Simulation summary

r2SCAN ΔSCF on r2SCAN+rVV10 geometries predicts that a surface Hf atom (bonded to 6 O, and to F of the adsorbate; 1.9 Å below the adsorbate-free surface's top heavy atom) beside intact adsorbed hexafluoroacetylacetone (enol) on hydroxylated m-HfO2(-111) slab with 2.3 singly coordinated and 2.3 bridge-bonded OH groups per nm² of surface (surface coverage 0.76 nm⁻²) (remark: its lab check passed, but had no case like this; its calibration, in a metal, may not carry over; at best metastable, as a reacted form is lower; a bond of the surface opens; less sure for a transition metal in a compound) has a core-level Hf 4f7/2 binding energy (from the vacuum level of the adsorbate-free surface, calibrated to one measured line) of 21.54 eV.